Task: estimate the r2SCAN result for La2Ru5Si4 (Fmmm).
Answer: reflectance at a wavelength of 450 nm 43 %, reflectance at a wavelength of 550 nm 50 %, reflectance at a wavelength of 633 nm 48 % and reflectance at a wavelength of 650 nm 47 %

Q: What does r2SCAN give for NiRhZnAl (F-43m)?
A: The reflectance at a wavelength of 450 nm is 49 %, the reflectance at a wavelength of 550 nm is 53 %, the reflectance at a wavelength of 633 nm is 54 % and the reflectance at a wavelength of 650 nm is 54 %.